Simulation summary

We ran MACE-MPA-0 (machine-learned potential) on HgMg2ZnS2Se2 (No. 38) and found that its HgZn3S2Se2–HgMg3S2Se2 mixing energy (Amm2 endmembers as reference) is 13.61 meV per atom.